Simulation summary

Compound  Case  Functional  Remark  Result
(0001) face of beta-Si₃N₄ carrying 6.0 NH₂ sites and 6.0 NH sites per nm²  band of the umbrella of CH3 bonded to N (6 modes per cell) at the reacting site after the step N-H* + Hf(NMe2)4 → N-Hf(NMe2)3* + HNMe2, 1.5 nm² cell  DFT (PBEsol)  not checked against measurements; the product may have lower forms; rough, from few k-points  I_IR per cell (in-plane, x + y) 4.9 km/mol
SiO₂/4H-SiC(1-100) interface  C atom (bonded to 3 Si at 1.78 to 1.79 Å; 0.0 Å from the defect's centre; 0.2 Å into the 4H-SiC from the interface) at a C dangling bond (backed by three Si) (charge -1; 0.2 Å into the 4H-SiC from the interface) in a stack  r2SCAN ΔSCF on HSE06 geometries  atoms' shifts narrowly missed their lab check; one small model of the interface  C 1s core-level shift (CLS) referenced to the same atom in the defect-free cell -2.49 eV
alpha-quartz silicon(IV) oxide  pair made of a boron substitutional on silicon and a phosphorus substitutional on silicon, charge 0, atom: B with 3 O at 1.37 to 1.38 Å, part of the defect  HSE06 ΔSCF on r2SCAN geometries  such values missed their lab check, which had only other elements  B 1s core-level binding energy shift relative to substitutional B on the Si site in charge state -1 1.45 eV
amorphous In-Ga-Zn oxide (In:Ga:Zn = 5:1:6)  O atom (bonded to 2 In and 2 Zn; 2.68 Å from the defect) at an O vacancy holding two H (charge +2; as one H on metal and a hydroxyl; the missing O was bonded to 3 In; nearest metals In at 2.0 Å, In at 2.3 Å, In at 2.6 Å, In at 2.9 Å and In at 3.3 Å)  HSE06 on r2SCAN geometries  such values missed their lab check; a learned potential made the glass  ¹⁷O quadrupolar coupling constant C_Q -1.20 MHz
Si-terminated hexagonal MoSi₂(10-11) with adsorbed CH₃CH₂CH₂CH  -  rev-vdW-DF2  this method missed its lab check  formation energy referenced to gas-phase CH₄ and H₂ 2.09 eV
gas-phase dissociative electron attachment e⁻ + Al(iBu)2 → Al(iBu) + iBu⁻  -  CCSD(T)//ωB97X-D3(BJ)  not checked against measurements  0 K thermochemical limit for the reaction 1.66 eV
a Ga dangling bond (backed by two As and one O) near the interface of Al2O3 on Ga-terminated GaAs(001)  0.5 Å into the GaAs from interface 2, the lower cation-terminated (001) face of GaAs against Al2O3  r2SCAN meta-GGA  one site in one model; shallow levels aren't counted  preferred charge state in the p-type limit (Fermi level at the GaAs VBM) 1 e; stable charge state at the CBM of GaAs -1 e
a-InGaZnO₄  O atom (bonded to 2 In, 1 Ga and 1 Zn; 3.08 Å from the defect) at an O vacancy (charge +2; the missing O was bonded to 2 In and 2 Zn; nearest metals Zn at 2.2 Å, In at 2.4 Å, In at 2.4 Å, Ga at 3.0 Å and Zn at 3.5 Å)  HSE06 on r2SCAN geometries  such values missed their lab check; a learned potential made the glass; includes a lasting rearrangement of the glass  ¹⁷O quadrupolar coupling constant C_Q 3.12 MHz
clean Si(001)-(2×1) with one C atom in the nearest equivalent top-layer site not bonded to the reaction site  reaction Si2H6(g) → Si2H5* + H* (dissociative adsorption) at the two atoms of one dimer (bare Si and bare Si), 2.36 nm² cell  rev-vdW-DF2//r2SCAN+rVV10  r2SCAN+rVV10 missed its lab check on barriers  energy barrier measured from the adsorbed state 0.22 eV; apparent barrier referenced to separated reactants -0.35 eV; activation energy of the reverse reaction 1.92 eV; energetic span of the reaction path (largest rise from any state to a later one) 0.22 eV
intermediate in the gas-phase ligand-exchange reaction Rh(CH₂CHCH₂)₃ + BCl₃ → Rh(CH₂CHCH₂)₂Cl + BCl₂CH₂CHCH₂  singlet, with both the old and the new bonds  ωB97X-D3(BJ)  -  entropy relative to the separated reactants at 298 K and 1 bar -183.9 J/(mol K); Hirshfeld charge of the first reactant fragment 0.40 e
bare Ru(0001)  surface Ru atom (bonded to 9 Ru, and to Cl of the adsorbate; level with the adsorbate-free surface's top heavy atom; one of 6 alike) beside the adsorbed product of the step TiCl3* → TiCl2* + Cl* (earlier: TiCl4 dissociates at its bond to Cl), coverage 0.99 per nm²  r2SCAN on r2SCAN+rVV10 geometries  the product may have lower forms  Bader charge on Ru in the ground state 0.10 e; Ru Bader charge (core-hole state, incl. hole charge) -0.19 e; range (max − min) of Ru 3d5/2 shifts over like atoms in the initial-state approximation 0.08 eV
amorphous In2O3  O atom (of a hydroxyl; neighbours In at 2.19 Å (which has 5 O), In at 2.25 Å (5 O), In at 2.54 Å (6 O); H at 0.978 Å; 0.98 Å from the defect) at interstitial H (charge +1; as a hydroxyl; nearest metals In at 2.6 Å, In at 2.6 Å, In at 2.6 Å, In at 3.1 Å and In at 3.5 Å)  LAK on r2SCAN geometries  such values missed their lab check; a learned potential made the glass  ¹⁷O quadrupolar coupling constant C_Q -5.73 MHz; quadrupolar asymmetry 0.69
amorphous In-Ga-Zn oxide (In:Ga:Zn = 1:3:6)  O atom (bonded to 4 Zn at 1.94 to 2.05 Å), defect-free, quenched sample 3  r2SCAN meta-GGA  such values missed their lab check; a learned potential made the glass  ¹⁷O quadrupolar coupling constant C_Q -2.80 MHz; quadrupolar asymmetry 0.17
gas-phase reaction Zr(OtBu)4 + H2O → Zr(OH)(OtBu)3 + tBuOH  -  PBE0-D3(BJ)  not checked against measurements; the saddle lies below the separated products; the reactants first form a complex; the barrier from the reactants' complex may be much higher  one-step enthalpic barrier at 298 K, measured from the isolated reactants -13.1 kJ mol⁻¹; ΔS_act at 298 K, 1 bar (one step, reactants at infinite separation) -203 J/(mol K)
bare Rh(111)  surface Rh atom (bonded to 9 Rh, and to Cl and Zr of the adsorbate; 0.1 Å above the adsorbate-free surface's top heavy atom; one of 3 alike) beside intact adsorbed ZrCl4, coverage 1.01 per nm²  PBEsol ΔSCF on r2SCAN+rVV10 geometries  its lab check passed, but had no case like this  Rh 3d5/2 core-level binding energy (CLBE, Fermi-level reference, aligned to one measured peak) 306.92 eV; ΔBE(Rh 3d5/2) vs. the substrate peak -0.30 eV
benzotriazole adsorbed on TiN(111), with a full layer of O in the places of the next N, and H on one O in three  coverage 1.08 per nm², intact  r2SCAN+rVV10  not checked against measurements; an idealized termination  E_ad (negative values indicate attraction to the surface) -1.04 eV